Within r2SCAN+rVV10, TaBSe (P-3m1) is found to have a theoretical density of 9.88 g/cm^3, an energy relative to competing phases of -33 meV atom⁻¹, a cohesion energy of 6.66 eV per atom and a Fermi-level density of states of 0.16 per eV per atom. Within revTPSS, Sc6HO (P-31c, trigonal) is found to have a theoretical density of 3.33 g/cm^3 and a Fermi-level density of states of 1.36 per eV per atom.